Computed values

According to r²SCAN+rVV10, a bilayer of GaSe-type Ga2SSe (S-Ga-Ga-Se from the bottom) on GaSe with its upper layer shifted 1/6 of the cell's long diagonal from AbbA AccA stacking (sites lettered from the bottom, anions in capitals, strained to a common lattice, AbbA BaaB is at 1/3) (remark: not checked against measurements) has an energy relative to AbbA BaaB stacking of 41.81 meV per unit cell, an interlayer spacing between the facing atomic planes of 3.621 Å and an electrostatic potential step (vacuum above minus below) of 226.7 mV.